Q: What does r2SCAN+rVV10 give for the reaction Si-Si + HBr → Si-Br + H-Si of one molecule with one Si-Si bond in hydrogenated amorphous silicon carbide (SiC:H) with 42% H (modelled as Si40C44H60) (at one 2.39 Å bond picked for a low transition state, for a low product and as typical, with the attacked Si bonded to 2 C and 2 Si, and the leaving Si to 1 H, 2 C and 1 Si at angles of 98°, 116° and 116° to the bond, in the product) (remark: the glass is a bond-switching model)?
A: The distance between the attacked and leaving Si atoms is 3.62 angstrom, the internuclear distance r between the attacked silicon and the bromine of the attacking molecule is 2.28 angstrom, the distance between the attacking molecule's bromine and the transferring hydrogen is 2.58 angstrom and the r(leaving Si···transferred H) is 1.47 angstrom.